Calculations on the gas-phase protolysis SiF2(OH)2 + H2O → SiF(OH)3 + HF with r²SCAN-D4//ωB97X-D3(BJ) yield a heat of reaction ΔH at 298 K of 39.9 kJ/mol.

With r²SCAN, we obtain for an O atom (bonded to 1 Ga and 2 Zn; 3.27 Å from the defect) at an O vacancy (charge 0; the missing O was bonded to 3 Ga; nearest metals Ga at 1.5 Å, Ga at 1.9 Å, Ga at 2.2 Å, Ga at 3.1 Å and Zn at 3.4 Å) in amorphous Ga-Zn mixed oxide with a molar Ga-to-Zn ratio of 2:1 (remark: such values missed their lab check; a learned potential made the glass; includes a lasting rearrangement of the glass) a ¹⁷O quadrupole coupling constant (C_Q) of 4.42 MHz and an electric-field-gradient (EFG) asymmetry η of 0.49.